{"compound": "tetragonal niobium trialuminide (NbAl3)", "space_group": "I4/mmm", "system": "D022 structure, uniaxial tension along [100] at a constant hydrostatic pressure of 8 GPa, all other stress components relaxed, stress and strain measured from the hydrostatic state", "method": "DFT (r2SCAN)", "remark": "past the first instability in r2SCAN", "distance between the Nb-Al neighbours that the load stretches most (at 15% tensile strain) [Å]": 3.033, "distance between the Nb-Al neighbours that the load stretches most (at 16.2% tensile strain) [Å]": 3.055, "distance between the Nb-Al neighbours that the load stretches most (at 17.5% tensile strain) [Å]": 3.124}